PET-OMat-S (machine-learned potential) gives YLuNi2Sb2 (P-4m2) (1 + 1 superlattice) a bulk modulus B0 of 90 GPa.
PET-OMat-S (machine-learned potential) gives GaPt2Ti3 (P4/mmm, #123) a bulk modulus B0 of 157 GPa.
MACE-MPA-0 (machine-learned potential) predicts that AlGa3N2Sb2 (P3m1, #156) has a bulk modulus B0 of 55 GPa.
MACE-MPA-0 (machine-learned potential) gives Zr2MoTiSi4 (Pm) a bulk modulus B0 of 155 GPa.
DFT-r2SCAN gives bismuth oxyselenide (Bi2O2Se) (I4/mmm, #139) (under 2.5 GPa) a bulk modulus B0 of 99 GPa.
DFT-PBEsol predicts that MgSc2Se4 (I-42m) has a bulk modulus B0 of 23 GPa.
DFT-PBEsol predicts that AlLaNi (C2/m, #12) has a bulk modulus B0 of 73 GPa.
DFT-PBEsol gives Ca3Sn2Zn (P4/mmm, #123) a bulk modulus B0 of 41 GPa.
DFT-PBEsol predicts that Rb2Li2Cd2Se3S (C2) has a bulk modulus B0 of 25 GPa.
PET-OMat-S (machine-learned potential) gives Mo2N3V4 (C2, #5) a bulk modulus B0 of 270 GPa.
PET-OMAD-S (machine-learned potential) predicts that Si6CSn5 (C2) has a bulk modulus B0 of 71 GPa.
HISS gives CaPt2SnTi (I-4m2, #119) a bulk modulus B0 of 121 GPa.
PET-OMat-S (machine-learned potential) gives Ag3Bi4ZnZr4 (I4mm, #107) a bulk modulus B0 of 64 GPa.
DFT-PBEsol predicts that GaInTe4Zn (I-4, #82) has a bulk modulus B0 of 33 GPa.
DFT (LDA) predicts that CuGaSTe (Cc, #9) has a bulk modulus B0 of 74 GPa.
DFT-r2SCAN gives Cu2GeMgTe4 (I-4, #82) a bulk modulus B0 of 49 GPa.